Ti₂HfCN₂ (space group I4/mmm) was studied in MACE-MPA-0 (machine-learned potential), where its Hill shear modulus equals 181.4 GPa, its Young's modulus (Voigt–Reuss–Hill average) equals 444.8 GPa, its c11 equals 512.0 GPa, its c12 equals 170.3 GPa, its c13 equals 122.3 GPa and its c33 equals 578.1 GPa.
Within PET-MAD-S 1.6 (machine-learned potential), ordered W₀.₂₅Mo₀.₇₅N (space group P6₃mc) (+1% (0001) biaxial strain) is found to have an E_strain of 2.704 meV per atom and a mean in-plane stress (negative in compression) of 4.231 GPa.